GaSb [F-43m], 30° Shockley partial, Burgers vector 1/6⟨112⟩, line along ⟨110⟩, glide plane (111), core structure: glide set, with its core atoms paired along the line, dipole array with cores 21 Å apart; HSE06 on r²SCAN geometries (remark: this method missed its lab check); energy of the highest occupied state above the bulk valence band maximum, taken over both cores, for a bulk band gap of 0.78 eV: 0.10 eV; energy of the lowest empty state with respect to the top of the bulk valence band, taken over both cores, at a bulk energy gap of 0.78 eV: 0.69 eV
bare Si(001)-(2×1) surface with rebonded SB steps, reaction Si2H6(g) → Si2H5* + H* (dissociative adsorption) at the two atoms of the upper terrace's last dimer (bare Si and bare Si), surface supercell of 4.73 nm²; transition-state theory on r²SCAN+rVV10 (remark: this method missed its lab check on barriers; the steps were kept buckled, though a level form with spins is lower in some methods); log10 of the rate constant in s⁻¹ from the adsorbed state at 800 °C: 10.1; log10 of the rate constant in s⁻¹ from the adsorbed state at 1000 °C: 10.4
RhCl(PF3) adsorbed on Rh(211); RPBE//rev-vdW-DF2 (remark: the same calculation in rev-vdW-DF2 missed its lab check; some starts fell apart, so it may be short-lived); formation energy E_f with respect to solid rhodium and gaseous HCl, HF, PH₃ and H₂: -2.85 eV
O₂ as a molecular interstitial in an amorphous InGaZnO₄ matrix, site next to a void, relaxing at q = 0 to triplet O₂ with no O–metal bonds; HISS (remark: a learned potential made the glass; not checked against measurements, and a related check on crystals missed; one site in one model; includes a lasting rearrangement of the glass); U_eff: 0.84 eV
monoclinic HfO₂ [P2₁/c], nickel interstitial defect, charge +3, spin 1/2, about C1 symmetry, nucleus: O with 4 Hf at 2.15 to 2.27 Å, 2.62 Å from the atom with the most spin; DD-PBE0 on HSE06 geometries; a_iso(¹⁷O): -15.6 MHz; axial component of the ¹⁷O hyperfine tensor, (A∥ − A_iso)/2: -9.35 MHz; ¹⁷O C_Q: -1.93 MHz; spin density integrated over the atom's Voronoi cell: 0.052 electrons
SiHI adsorbed on Ni/Si-terminated NiSi(111); rev-vdW-DF2 (remark: this method missed its lab check); reaction energy to form it from the gases SiH₄, HI and H₂: -1.77 eV
amorphous Ga2O3, O atom (bonded to 3 Ga; 2.64 Å from the defect) at an O vacancy holding one H (charge -1; as H on metal; the missing O was bonded to 3 Ga; nearest metals Ga at 1.7 Å, Ga at 1.8 Å, Ga at 2.5 Å, Ga at 3.0 Å and Ga at 3.7 Å); LAK on r²SCAN geometries (remark: such values missed their lab check; a learned potential made the glass; metals trap two of the electrons, and in HSE06 such forms are almost never as stable as charge +1); ¹⁷O NMR quadrupolar coupling parameter C_Q: 6.57 MHz
Ti-for-Sc substitution at the Σ3 (112)[1-10] STGB of L1_2 Al₃Sc, energetically preferred site, 1.64 nm² of boundary area per solute atom; r2SCAN meta-GGA; smallest Ti-Al spacing around the Ti solute: 2.71 Å; Ti solute charge from Bader analysis: 0.87 e; μ_Hirshfeld(Ti solute): 0.00 Bohr magnetons; V_Vor(Ti solute): 15.9 Å³
gas-phase dissociative electron attachment e⁻ + B(vinyl)Cl2 → BCl2 + C2H3⁻; ωB97M-V//ωB97X-D3(BJ) (remark: not checked against measurements); thermodynamic energy threshold E_thr at 0 K: 4.36 eV
MoSi₂(10-11) surface reaction SiHCl₃* → SiHCl₂* + Cl* (hexagonal crystal structure, Si-terminated slab); RPBE//rev-vdW-DF2 (remark: not checked against measurements); reaction energy at infinite separation of the adsorbed species: -0.23 eV
amorphous 4:1:1 indium-gallium-zinc oxide, O atom (bonded to 3 In and 1 Zn; 2.44 Å from the defect) at an O vacancy (charge +2; the missing O was bonded to 3 In and 1 Zn; nearest metals In at 2.4 Å, In at 2.6 Å, Zn at 2.6 Å, In at 2.7 Å and In at 3.3 Å); HSE06 on r²SCAN geometries (remark: such values missed their lab check; a learned potential made the glass); ¹⁷O NMR quadrupolar coupling parameter C_Q: 2.39 MHz
decomposition of surface-bound CH₂NH₂ to surface-bound CH₂ and NH₂ on aluminum-terminated Al₃Ta(110); rev-vdW-DF2; transition-state C–N bond length for the bond being broken: 2.39 Å; ν‡ (magnitude of the imaginary frequency, fixed slab): 306 cm⁻¹; net atomic Bader charges summed over the adsorbate in the transition state: -1.35 e; ZPE(TS) − ZPE(reactant state): -0.17 eV